Computed values

r²SCAN run on CaBi7Ti6O24 (#1) finished: Bader volume averaged over Ca sites = 11.1 Å^3, Bader volume averaged over Bi sites = 17.6 Å^3, Bader volume averaged over Ti sites = 7.1 Å^3, Bader volume averaged over O sites = 12.8 Å^3
r²SCAN run on HfRuIn5 (#123) finished: Bader volume averaged over Hf sites = 17.7 Å^3, Bader volume averaged over Ru sites = 20.7 Å^3, Bader volume averaged over In sites = 22.4 Å^3